We ran PBE0 on Ca3La2Ag3IrF18 (Pm) and found that its calculated lowest direct bandgap is 4.72 eV, its ρ_calc is 5.43 g/cm3 and its energy above the convex hull of competing phases is 66 meV/atom.